r2SCAN meta-GGA gives trigonal Hf$_2$NbO$_6$ in P-3m1 ((0001)-plane biaxial strain: -3%) (remark: doubtful) a strain energy E$_s$ of 19.44 meV/atom.
PET-MAD-S 1.6 (machine-learned potential) predicts that monoclinic GaAlNP in Cm ((010)-plane biaxial strain: -2%) has a strain energy E$_s$ of 9.176 meV/atom and an average in-plane stress (tensile positive) of -4.959 GPa.
PET-OMat-S (machine-learned potential) predicts that hexagonal Ni$_7$Si$_4$ in P-6m2 ((0001)-plane biaxial strain: +1.5%) has a strain energy E$_s$ of 6.554 meV/atom and an average in-plane stress (tensile positive) of 5.976 GPa.
DFT (PBE) predicts that hexagonal WSi2 in P6222 (-1.5% biaxial strain in the (0001) plane) has a strain energy E$_s$ of 8.388 meV/atom and an average in-plane stress (tensile positive) of -6.581 GPa.
PET-MAD-S 1.6 (machine-learned potential) predicts that hexagonal Nb$_3$TiN$_4$ in P-6m2 ((0001)-plane biaxial strain: -1%) has a strain energy E$_s$ of 3.852 meV/atom and an average in-plane stress (tensile positive) of -5.980 GPa.
DFT (PBEsol) gives Cu2InGaO4 in P-3m1 (+1.5% uniaxial strain along [0001]) a strain energy E$_s$ of 2.755 meV/atom and a σ (uniaxial, tension positive) of 4.882 GPa.
r2SCAN meta-GGA gives Ca2ZnN2 in I4/mmm (+2.4% uniaxial strain along [110]) a strain energy E$_s$ of 3.703 meV/atom and a σ (uniaxial, tension positive) of 2.981 GPa.
SevenNet-0 (machine-learned potential) gives Fe3NiB4 in Pmn21 (+1.5% biaxial strain in the (100) plane) a strain energy E$_s$ of 2.265 meV/atom and an average in-plane stress (tensile positive) of 2.999 GPa.
PBE+D3(BJ) predicts that orthorhombic MgSiN2 in Pna21 (-1.2% uniaxial strain along [010]) has a strain energy E$_s$ of 1.040 meV/atom and a σ (uniaxial, tension positive) of -2.598 GPa.
MACE-MPA-0 (machine-learned potential) predicts that cubic LaAlO$_3$ in Pm-3m ((111)-plane biaxial strain: +2.4%) has a strain energy E$_s$ of 16.75 meV/atom and an average in-plane stress (tensile positive) of 9.736 GPa.
DFT (PBEsol) gives monoclinic Ga$_3$ScO$_6$ in Cm (-3.6% biaxial (001) strain at constant perpendicular cell length) a strain energy E$_s$ of 36.06 meV/atom and an average in-plane stress (tensile positive) of -14.49 GPa.
PET-OMat-S (machine-learned potential) gives monoclinic CuCo$_2$CrO$_4$ in C2/m ((001)-plane biaxial strain: +1%) a strain energy E$_s$ of 1.798 meV/atom and an average in-plane stress (tensile positive) of 2.863 GPa.
DFT-LDA predicts that hexagonal GeSiC$_2$ in P-6m2 ((0001)-plane biaxial strain: -0.75%) has a strain energy E$_s$ of 3.720 meV/atom and an average in-plane stress (tensile positive) of -5.460 GPa.
DFT (PBEsol) gives PtCuAsS2 in Cmc21 (+2.4% uniaxial strain along [010]) a strain energy E$_s$ of 3.741 meV/atom and a σ (uniaxial, tension positive) of 2.880 GPa.
PET-OMAD-S (machine-learned potential) predicts that TaNbC2 in R-3m (+1.2% biaxial strain in the (0001) plane) has a strain energy E$_s$ of 3.970 meV/atom and an average in-plane stress (tensile positive) of 4.809 GPa.
MACE-MPA-0 (machine-learned potential) predicts that monoclinic MgHfSi$_2$O$_7$ in C2 (under uniaxial strain of -3% in the [010] direction) has a strain energy E$_s$ of 5.311 meV/atom and a σ (uniaxial, tension positive) of -4.766 GPa.